Simulation summary

crystal  space group  theory  result
orthorhombic VMnSbO6  Pbcn, #60  r2SCAN+U  Mn 3d electron count per atom (filled states) 5.1; band center ε_3d − E_VBM of occupied Mn states -2.67 eV; V 3d electron count per atom (filled states) 2.9; band center ε_3d − E_VBM of occupied V states -4.58 eV; Sb 5s electron count per atom (filled states) 0.7; band center ε_5s − E_VBM of occupied Sb states -9.67 eV
hexagonal V4CP2  P-62m, #189  r2SCAN  V 3d electron count per atom (filled states) 4.0; mean energy of the filled vanadium 3d states measured from the Fermi level -2.65 eV; C 2p electron count per atom (filled states) 3.3; mean energy of the filled carbon 2p states measured from the Fermi level -4.58 eV; P 3p electron count per atom (filled states) 3.7; mean energy of the filled phosphorus 3p states measured from the Fermi level -4.86 eV
CuC3N3H4Cl  P-1  r2SCAN+rVV10  H 1s electron count per atom (filled states) 0.6; band center ε_1s − E_VBM of occupied H states -7.71 eV; Cl 3p electron count per atom (filled states) 5.7; band center ε_3p − E_VBM of occupied Cl states -3.58 eV
SrMgPd4Sb2  R-3m  r2SCAN  Pd 4d electron count per atom (filled states) 9.5; mean energy of the filled palladium 4d states measured from the Fermi level -3.05 eV; Sb 5s electron count per atom (filled states) 1.6; mean energy of the filled antimony 5s states measured from the Fermi level -9.94 eV; Sb 5p electron count per atom (filled states) 3.8; mean energy of the filled antimony 5p states measured from the Fermi level -3.47 eV
Au4Sb  Imma  r2SCAN  Au 5d electron count per atom (filled states) 9.7; mean energy of the filled gold 5d states measured from the Fermi level -4.41 eV; Sb 5s electron count per atom (filled states) 1.9; mean energy of the filled antimony 5s states measured from the Fermi level -9.27 eV; Sb 5p electron count per atom (filled states) 3.4; mean energy of the filled antimony 5p states measured from the Fermi level -4.15 eV
triclinic V3Sn2Cr3Li4O16  P1, #1  r2SCAN+U  V 3d electron count per atom (filled states) 3.0; band center ε_3d − E_VBM of occupied V states -3.35 eV; O 2p electron count per atom (filled states) 5.0; band center ε_2p − E_VBM of occupied O states -4.05 eV
orthorhombic In3Pd5Ba2  Ibam, #72  r2SCAN  Ba 5p electron count per atom (filled states) 5.9; mean energy of the filled barium 5p states measured from the Fermi level -13.55 eV; Pd 4d electron count per atom (filled states) 9.5; mean energy of the filled palladium 4d states measured from the Fermi level -2.72 eV; In 5s electron count per atom (filled states) 1.3; mean energy of the filled indium 5s states measured from the Fermi level -5.63 eV
rhombohedral ScSr2TeO6  R-3, #148  r2SCAN  O 2p electron count per atom (filled states) 5.0; mean energy of the filled oxygen 2p states measured from the Fermi level -4.73 eV
cubic YbRa2SbO6  Fm-3m, #225  r2SCAN  Yb 5d electron count per atom (filled states) 1.4; band center ε_5d − E_VBM of occupied Yb states -3.06 eV; Yb 4f electron count per atom (filled states) 13; band center ε_4f − E_VBM of occupied Yb states -1.37 eV; Sb 5s electron count per atom (filled states) 0.7; band center ε_5s − E_VBM of occupied Sb states -7.61 eV
monoclinic NH4LaS2O8  P21/m, #11  r2SCAN  La 4f electron count per atom (filled states) 0.2; band center ε_4f − E_VBM of occupied La states -2.38 eV; S 3p electron count per atom (filled states) 1.2; band center ε_3p − E_VBM of occupied S states -5.91 eV; O 2p electron count per atom (filled states) 4.8; band center ε_2p − E_VBM of occupied O states -2.60 eV
cubic CuCo2Ti  Fm-3m, #225  r2SCAN  Ti 3d electron count per atom (filled states) 3.0; mean energy of the filled titanium 3d states measured from the Fermi level -1.86 eV; Co 3d electron count per atom (filled states) 7.8; mean energy of the filled cobalt 3d states measured from the Fermi level -1.89 eV; Cu 3d electron count per atom (filled states) 9.7; mean energy of the filled copper 3d states measured from the Fermi level -2.99 eV
MgGaAlTe4  I-4  r2SCAN+rVV10  Te 5p electron count per atom (filled states) 4.6; band center ε_5p − E_VBM of occupied Te states -1.94 eV
orthorhombic Mg3Cs2Te4  Ibam, #72  r2SCAN+rVV10  Cs 5p electron count per atom (filled states) 6.0; band center ε_5p − E_VBM of occupied Cs states -8.13 eV; Te 5s electron count per atom (filled states) 1.9; band center ε_5s − E_VBM of occupied Te states -9.81 eV; Te 5p electron count per atom (filled states) 5.3; band center ε_5p − E_VBM of occupied Te states -1.20 eV
monoclinic C18H16FNO  P21, #4  r2SCAN+rVV10  N 2p electron count per atom (filled states) 3.2; band center ε_2p − E_VBM of occupied N states -4.22 eV; F 2p electron count per atom (filled states) 5.2; band center ε_2p − E_VBM of occupied F states -5.92 eV
Hg2SiF6  P-1  r2SCAN+rVV10  Hg 5d electron count per atom (filled states) 9.9; band center ε_5d − E_VBM of occupied Hg states -4.41 eV; Si 3p electron count per atom (filled states) 0.6; band center ε_3p − E_VBM of occupied Si states -5.60 eV; F 2p electron count per atom (filled states) 5.7; band center ε_2p − E_VBM of occupied F states -3.61 eV
GdTcSi  P4/nmm  r2SCAN  Si 3p electron count per atom (filled states) 2.8; mean energy of the filled silicon 3p states measured from the Fermi level -3.14 eV
orthorhombic Te  Pnnm, #58  r2SCAN+rVV10  Te 5s electron count per atom (filled states) 1.9; mean energy of the filled tellurium 5s states measured from the Fermi level -11.38 eV; Te 5p electron count per atom (filled states) 4.0; mean energy of the filled tellurium 5p states measured from the Fermi level -3.07 eV
cubic AlCoFeTa  F-43m, #216  r2SCAN  Al 3p electron count per atom (filled states) 2.6; mean energy of the filled aluminum 3p states measured from the Fermi level -3.76 eV
hexagonal Rh6CaSbAs3  P-6m2, #187  r2SCAN  As 4s electron count per atom (filled states) 1.6; mean energy of the filled arsenic 4s states measured from the Fermi level -12.20 eV; As 4p electron count per atom (filled states) 3.5; mean energy of the filled arsenic 4p states measured from the Fermi level -4.64 eV
orthorhombic ZnRuNiTi  Pmmm, #47  r2SCAN  Zn 3d electron count per atom (filled states) 9.9; mean energy of the filled zinc 3d states measured from the Fermi level -7.35 eV
monoclinic TiTl2Cl4F2  C2/m, #12  r2SCAN+rVV10  Tl 6s electron count per atom (filled states) 1.9; band center ε_6s − E_VBM of occupied Tl states -2.44 eV; Tl 6p electron count per atom (filled states) 0.5; band center ε_6p − E_VBM of occupied Tl states -2.46 eV; Ti 3d electron count per atom (filled states) 2.0; band center ε_3d − E_VBM of occupied Ti states -3.33 eV
Sc2HfGaC  P4/mmm  r2SCAN  Ga 4p electron count per atom (filled states) 2.8; mean energy of the filled gallium 4p states measured from the Fermi level -2.06 eV; C 2p electron count per atom (filled states) 3.5; mean energy of the filled carbon 2p states measured from the Fermi level -3.22 eV
monoclinic Ta2Te3  P21/m, #11  r2SCAN+rVV10  Ta 5d electron count per atom (filled states) 4.1; mean energy of the filled tantalum 5d states measured from the Fermi level -2.52 eV; Te 5s electron count per atom (filled states) 1.8; mean energy of the filled tellurium 5s states measured from the Fermi level -11.78 eV; Te 5p electron count per atom (filled states) 4.2; mean energy of the filled tellurium 5p states measured from the Fermi level -3.53 eV
cubic RuMoVNb  F-43m, #216  r2SCAN  Ru 4d electron count per atom (filled states) 7.2; mean energy of the filled ruthenium 4d states measured from the Fermi level -3.38 eV